Simulation summary

When PdTl2Cl6 in Fm-3m, no. 225 is calculated with PET-MAD-S 1.6 (machine-learned potential), the bulk modulus is 18 GPa.
When the (010) surface of Ru2CoNiGe4 in Cm (7.5 Å film) is calculated with vdW-DF-cx (remark: doubtful: it includes the strain energy of another functional's geometry), the surface energy is 1.85 J/m².
When a (101)-oriented surface of AuCuIn4 in P4/mmm, no. 123 (film 11.1 angstroms in thickness) is calculated with WC, the density of states within about 0.2 eV of the Fermi level is 0.455 states/eV per atom.
We ran DFT-PBEsol on the (110) surface of NbVMn2 in P4/mmm (6.2 Å film) (remark: doubtful) and found that its density of states within about 0.2 eV of the Fermi level is 0.998 states/eV per atom, its spin polarisation near the Fermi level is -29.75 % and its largest spin moment on one atom is 1.463 μB.